Simulation summary

LAK on r²SCAN geometries gives an O atom (bonded to 3 In and 1 Zn; 3.80 Å from the defect) at interstitial H (charge +1; as a hydroxyl; nearest metals Zn at 2.4 Å, Zn at 2.5 Å, Zn at 2.6 Å, Zn at 2.6 Å and Zn at 2.7 Å) in a-InZnO (In:Zn = 1:5) (remark: such values missed their lab check; a learned potential made the glass; includes a lasting rearrangement of the glass; the sign means little, as η is near 1) a nuclear quadrupole coupling constant C_Q of ¹⁷O of -2.39 MHz.

r²SCAN-D4//ωB97X-D3(BJ) predicts that gaseous Pt(CO)2(PH3) (name: dicarbonyl(phosphine)platinum) (remark: not checked against measurements) has an IE_v of 8.47 eV, an AIE of 7.78 eV, a vertical electron affinity (VEA) of 0.75 eV, an EA_ad of 1.02 eV and a vertical photodetachment energy of the anion of 1.04 eV.